Computed values

According to RPBE//rev-vdW-DF2, atomic H adsorbed on Al-terminated RuAl(100) precovered with 2.5 (EtCp) per nm² (slab cell with a surface area of 1.61 nm²) (remark: the same calculation in rev-vdW-DF2 missed its lab check on clean surfaces; the layer rearranges into a higher form than its reference, and a lower one may exist; the search may have missed a lower arrangement of the layer; the clean surface was searched harder than the layer; the clean surface's cell may differ in width) has a change in adsorption energy from the clean surface (positive if weaker) of 0.80 eV.

According to TASK, a near-interfacial C_i defect in the Al₂O₃-on-4H-SiC(0001) structure (3.1 Å into the amorphous Al₂O₃ from interface 1, the Si face, (0001), of 4H-SiC against Al₂O₃, bonded to 1 Al + 2 O at charge +2, bonded to 4 Al at charge -4) (remark: one site in one model; a metastable level in HSE06; its depth differs with its charge; the same calculation in HSE06 missed its lab check) has a transition level above valence band of 4H-SiC (+2/+1) of 0.72 eV and a transition level above valence band of 4H-SiC (+1/0) of 0.43 eV.

At the r2SCAN-D4//ωB97X-D3(BJ) level, the gas-phase ligand exchange Ti(N(CH3)2)3Cp + Al(CH3)3 → Ti(N(CH3)2)2(CH3)Cp + Al(N(CH3)2)(CH3)2 (remark: not checked against measurements) shows a reaction enthalpy at 298 K of -0.2 kJ/mol.

According to ωB97X-D3(BJ), the transition state of the gas-phase reaction Hf(MeCp)2(CH3)2 + SiH3OSiOSiH3 → Hf(Si(CH3)(OSiH3)2)(MeCp)2(CH3) (singlet path; second reactant: a molecular model of a twofold Si, which is a silylene; surface modeled: silica) has a magnitude of the imaginary frequency of 43 cm-1 and a total Hirshfeld charge on the first reactant's atoms of 0.08 e.

At the r2SCAN on r2SCAN+rVV10 geometries level, a free-standing HfO₂ slab (parent phase: monoclinic P21/c, orientation: (001), cation layers: 6) (2×1, no adsorbates, 2 Lu_Hf + 1 V_O / 53 Å², dopants in the outermost cation layer) (remark: not checked against measurements) shows a solution energy (taking up bixbyite Lu2O3 and giving off monoclinic HfO2) of -0.016 eV per Lu and a change on doping in the vacuum-level step (face near the dopants minus far face) of -0.41 eV.

According to DD-r2SCAN, a hydrogen interstitial defect in theta-alumina (total magnetization (μB): 1 for q = 0, 0 for q = -1) (remark: one charge is never the lowest (negative U); such values missed their lab check) has a relaxation energy (charge 0, from the geometry of charge -1) of 2.35 eV, a Huang Rhys factor (charge 0, from the geometry of charge -1) of 29, an effective phonon energy (charge 0, along the 0/-1 configuration coordinate) of 77 meV, a relaxation energy (charge -1, from the geometry of charge 0) of 2.97 eV, a Huang Rhys factor (charge -1, from the geometry of charge 0) of 32 and an effective phonon energy (charge -1, along the 0/-1 configuration coordinate) of 90 meV.

At the RPBE ΔSCF on r2SCAN+rVV10 geometries level, an O atom (in C5MoO5; bonded to C and Mo) of reacted Mo(CO)6 (split into C5MoO5 (on Pd) and CO (on Pd)) on bare Pd(111) (coverage 0.95 per nm²) (remark: not checked against measurements; other products may be lower) shows a core-level O 1s binding-energy shift (relative to O bonded to C in gaseous hexacarbonylmolybdenum, after adding the adsorbate-free surface's work function) of -3.39 eV.

At the r2SCAN+rVV10 level, O adsorbed on clean Au(111), coverage 6.9 nm⁻² (0.87 nm² slab cell) (remark: a rebuilt layer, which a real surface needn't reach; from a provisional projection) shows a mean ICOHP of the intact back bonds to Au before the modification (lifted surface Au bonded to 4 O of the added atoms) of -0.74 eV and a mean ICOHP of the intact back bonds to Au after the modification (lifted surface Au bonded to 4 O of the added atoms) of -0.06 eV.

At the DFT (r2SCAN) level, the recoil ejection of AlF from the surface of initially adsorbate-free Al(111) slab with F added at an areal density of 4.8 nm⁻² (kick along the outward normal to the group AlF as a whole with ligands that it shared with its neighbours, which has 8 Al-Al and 1 F-Al bonds to the surface and whose Al lies 4.36 Å below the highest atom, 0.83 nm² cell at 0 K) shows a mean length of its Al-Al bonds to the surface (before the kick) of 2.89 Å, a length of its F-Al bond to the surface (before the kick) of 1.72 Å, a Al-F bond length within the group (before the kick) of 2.03 Å, a total Bader charge of the group (before the kick) of -0.49 e, a Bader charge of the kicked Al (before the kick) of 0.43 e and a mean Bader charge of the Al bonded to it (before the kick) of 0.35 e.

According to ωB97X-D3(BJ), the ligand redistribution WBr₅(g) + AlI₃(g) → WBr₄I(g) + AlBrI₂(g) has a reaction entropy at 298 K and 1 bar of 10.7 J/(mol K) and a zero-point contribution to the reaction enthalpy of -0.3 kJ/mol.

According to r2SCAN ΔSCF, the sulfur–calcium complex (S_O–Ca_Hf) in baddeleyite-type hafnium oxide (charge 0, on the O site with 3 Hf at 2.04 to 2.14 Å, atom: O with 1 S at 1.70 Å, 2 Hf at 2.11 to 2.44 Å and 1 Ca at 2.24 Å, 1.7 Å from the defect) (remark: such values missed their lab check) has a core-level O 1s binding-energy shift (relative to the same site in the perfect crystal) of 1.69 eV, a core-level O 1s binding-energy shift (relative to the mean over O's sites in the perfect crystal) of 1.44 eV, an initial-state part of the O 1s shift (relative to the same site in the perfect crystal) of 1.80 eV and a final-state (screening) part of the O 1s shift (relative to the same site in the perfect crystal) of -0.11 eV.

At the DFT (r2SCAN) level, a Si dangling bond (backed by three O) with added NH2 near the interface of SiO2 on Si(110) (4.3 Å deep in a-SiO₂, measured from interface 2) (remark: one site in one model; the site was built around H, so may be tight; a lower structure may be missing; not checked against measurements) shows a passivation reaction energy (negative if exothermic) exchanging atoms with N2 molecules and H2 molecules (Fermi level at mid-gap of Si) of -3.30 eV and a passivation reaction energy (negative if exothermic) from NH3, releasing 1/2 H2 (Fermi level at mid-gap of Si) of -2.31 eV.

At the DFT (r2SCAN) level, the oxygen–indium complex (Oᵢ–In_Si) in silicon (total magnetization (μB): 0 for q = +1, 1 for q = 0) (remark: one charge would lose its carrier to a band; such barriers missed their lab check, and real ones can be far lower) shows a classical capture barrier from the configuration-coordinate curves (hole capture at charge 0) of 0.10 eV.

According to r2SCAN with a full core hole, an O atom (neighbours Ga at 1.89 Å (which has 4 O), Ga at 1.96 Å (5 O), Ga at 2.17 Å (5 O), Ga at 2.18 Å (5 O)) in amorphous ternary oxide containing gallium and zinc in a mole ratio of 2 to 1 (quenched structure 2, no defects, broadening of 1 eV, energy axis shifted so the ZnO peak matches experiment) (remark: not checked against measurements; a learned potential made the glass) has a peak cross-section of the O K-edge absorption (1st of 3 peaks) of 1.34 Mb, a peak cross-section of the O K-edge absorption (2nd of 3 peaks) of 0.65 Mb and a peak cross-section of the O K-edge absorption (3rd of 3 peaks) of 0.43 Mb.

At the rev-vdW-DF2 level, the band of the Ru-N stretch of NH2 bonded to N and Ru (mixed with the skeletal bend at NH bonded to N and Ru; one mode per cell) at the reacting site after the step O-Ru(EtCp)* + N2H4 → O-Ru(NHNH2)* + EtCpH (earlier: Ru(EtCp)(dmpd) binds at O-H and loses dmpd as Hdmpd; dmpd = 2,4-dimethylpentadienyl) on alpha-cristobalite SiO₂ (101) surface carrying 4.9 × 10¹⁴ single silanols/cm² (1.6 nm² per periodic cell) (remark: the product may have lower forms) shows a mean length of the stretching bonds of 2.072 Å.

According to PBEsol on r2SCAN+rVV10 geometries, a capacitor at V = 0 (film: wurtzite Al₀.₆₇Sc₀.₃₃N (0001), both electrodes: TiN (111) with Ti termination) (8 cation planes thick, ordered alloy with zigzag chains of the rarer cation, rock-salt TiN strained to fit the film, abrupt single-domain model, with W in place of the metal of the electrode's first plane at its top interface, at the top electrode) (remark: the same calculation in r2SCAN+rVV10 missed its lab check; the electrode is strained by up to 5.6%; an electrode reconstructed; includes any change in the interface's bonding) has a change in the electron barrier on polarization switching (pointing away from the electrode minus toward it) of -0.64 eV.

According to rev-vdW-DF2, the reaction Al(CH3CH(CH2)CH3)2(Me-amd)* → Al(CH3CH(CH2)CH3)(Me-amd)* + CH3CH(CH2)CH3* on Al-terminated Ni2Al3(10-11) (Me-amd: N,N'-dimethylacetamidinate) (remark: this method puts whole depositions too far uphill) has a reaction energy (each species adsorbed separately) of -0.99 eV.

According to HSE06-D3(BJ)//r2SCAN+rVV10, the reaction OH* → O* + H* (decomposition of an adsorbed fragment; the group's H moves to a surface N atom that is three or more bonds from its site, and its O atom bonds to a surface In atom that is two bonds from its site) at two bonded surface atoms (In-OH and N-H) on otherwise bare InN(112̄0) (in-plane supercell area 1.40 nm²) (remark: r2SCAN+rVV10 missed its lab check on barriers; the reference surface relaxed to a lower form) has an activation barrier of 0.89 eV and a reverse barrier of 0.24 eV.

According to hybrid DFT (HSE06), the vacancy–nitrogen complex (V_O–N_O) in magnesium oxide (charge 0, spin 1/2, about C2v symmetry, nucleus: O with 6 Mg at 2.09 to 2.14 Å, 2.09 Å from the atom with the most spin) has a net p spin on the atom (in its PAW sphere) of 0.015 electrons.

At the DFT (r2SCAN) level, polar orthorhombic (Pca21) Hf0.5Zr0.5O2 with N on 1.56% of the anion sites and F on 1.56% of the anion sites (stress-free, one quasi-random Hf16Zr16O62NF cell, uniform polarization reversal with the polar and spacer layers swapping roles) (remark: not checked against measurements) shows an energy of the reversed state relative to the start, with the dopants left in place of 24.9 meV per formula unit and a spontaneous polarization (half the charge switched along c) of 50.9 μC/cm².

At the HSE06 (relaxed in HSE06) level, Cl on O's site in amorphous InGaZnO4 (cooled at 270 K/ps) (at an O site originally bonded to Ga at 1.84 Å, Zn at 2.05 Å, In at 2.14 Å, Zn at 2.18 Å) (remark: a learned potential made the glass; not checked against measurements; one site in one model; one of its charges may have a lower form; includes a lasting rearrangement of the glass) shows a transition level below conduction band (+1/-1) of -0.65 eV.

According to HISS, an N vacancy near the Si₃N₄/Al₀.₂₅Ga₀.₇₅N interface, polar faces of Al₀.₂₅Ga₀.₇₅N (within amorphous Si₃N₄, 5.0 Å from interface 1 (Al₀.₂₅Ga₀.₇₅N (0001), metal face, against Si₃N₄), 3 Si neighbours at the site) (remark: one site in one model; includes a wider rearrangement of the stack; the carrier is trapped on other atoms nearby; its rebonding leaves an atom further out short of a bond; the same calculation in HSE06 missed its lab check) has an effective correlation energy U (charge +2) of -0.25 eV.

According to ωB97M-V//ωB97X-D3(BJ), the gas-phase dissociative ionization e⁻ + CoCp(vtms) → CoCp⁺ + SiMe3(vinyl) + 2 e⁻ (vtms: vinyltrimethylsilane) (remark: not checked against measurements) has a thermochemical threshold energy at 0 K of 8.60 eV.

At the DFT (r2SCAN) level, MgZnO₂ in space group Pmc2₁ with 3.12% Ga substitution on the Zn sublattice, 6.6×10²⁰ cm⁻³ (neutral dopants arranged periodically in an ordered alloy, fixed undoped r2SCAN cell, without spin-orbit interaction) (remark: the same calculation in HSE06 missed its lab check) shows a theoretical change in the band gap on doping (between the host-like band edges) of -0.045 eV.